Computed values

Within r²SCAN, Ca2Au3Zn (space group Cm) is found to have a shortest Au–Zn distance of 2.57 Å and a shortest Ca–Au distance of 3.06 Å.

OsP2RuSr (space group I-4m2, tetragonal) was studied in r²SCAN, where its mean atoms-in-molecules (AIM) basin volume for Sr equals 18.5 Å^3, its mean atoms-in-molecules (AIM) basin volume for Ru equals 16.9 Å^3, its mean atoms-in-molecules (AIM) basin volume for Os equals 19.2 Å^3 and its mean atoms-in-molecules (AIM) basin volume for P equals 19.1 Å^3.

CuPd14Ta (space group P4/mmm, tetragonal) was studied in r²SCAN, where its absorption cross section per unit volume of a small sphere in water from 400 to 700 nm equals 14 μm²/μm³ and its absorption cross section per unit volume of a small sphere in water from 700 to 1350 nm equals 3.3 μm²/μm³.

Within r2SCAN+SOC, BaHCl3 (space group P21/c) is found to have a SOC-induced valence-band spin splitting of 0.00 meV, a linear spin-splitting coefficient for holes of 0.00 eV Å, a SOC-induced conduction-band spin splitting of 0.00 meV and a spin-splitting strength α in the conduction band of 0.00 eV Å.

C22H18O8Zn (space group C2, monoclinic) was studied in r2SCAN+rVV10 shifted to the HSE06 gap, where its direct optical absorption onset E_onset at 1 μm⁻¹ equals 3.12 eV, its calculated absorption onset relative to the band gap equals 0.01 eV, its direct optical absorption onset E_onset at 10 μm⁻¹ equals 3.14 eV, its α_dir(589 nm) equals 0.00 per μm and its ideal PCE at 0.5 μm absorber thickness (direct transitions only) equals 3.3 %.

Within r²SCAN, Cu5Ga2Zn2 (space group C2/m, monoclinic) is found to have a Ga quadrupolar coupling magnitude of 29.4 MHz and a Ga NQR frequency ν_NQR (highest line) of 14.7 MHz.

Cl8Fe2KPb (space group P1, triclinic) was studied in r2SCAN+U+rVV10, where its ΔEf equals -1.33 eV atom⁻¹.

HO9Sr2V3 (space group P21/m, monoclinic) was studied in HSE06, where its calculated direct band gap equals 3.16 eV.

NiRh2Al3 (space group P4/mmm) was studied in r²SCAN, where its shortest Ni–Al distance equals 2.50 Å and its shortest Rh–Al distance equals 2.57 Å.

Within r²SCAN, Au4GaMgSc2 (space group R-3m, rhombohedral) is found to have a 4p-projected electron count per Ga site in the occupied bands of 2.7 and a DOS-weighted average of E − EF over occupied Ga 4p states of -3.36 eV.

La2AuZn5 (space group Cmcm) was studied in r²SCAN, where its cell volume per atom equals 20.8 Å3/atom.

IrNb6Sn (space group Pm-3, cubic) was studied in r²SCAN, where its density of states at the Fermi level with spin-orbit coupling equals 0.98 per eV per atom.

Within r²SCAN, β-NaFeO2-type magnesium tin nitride is found to have an electron effective mass m* of 0.19 m0.

Within r²SCAN, Al12W (space group Im-3, cubic) is found to have a plasma frequency of 3.57 eV, an rms Fermi velocity ⟨v_F²⟩^(1/2) of 5.56 ×10⁵ m/s and a ρ0λ product of 23.5 ×10⁻¹⁶ Ω m².

Pd8GaTe2 (space group C2/m) was studied in r²SCAN, where its principal EFG component Vzz at the Ga site equals 5.68 ×10²¹ V/m², its Ga quadrupolar asymmetry parameter ηQ equals 0.59, its Ga quadrupolar coupling magnitude equals 23.5 MHz, its Ga NQR frequency ν_NQR (highest line) equals 12.4 MHz, its principal EFG component Vzz at the Te site equals 4.20 ×10²¹ V/m² and its Te quadrupolar asymmetry parameter ηQ equals 0.53.

Within r2SCAN+rVV10, AlCu2MgTe4 (space group I-42m, tetragonal) is found to have a spectral width of the hyperbolic regime of 0.00 eV and a mean imaginary part of the interband dielectric function from 800 to 2500 nm of 3.7.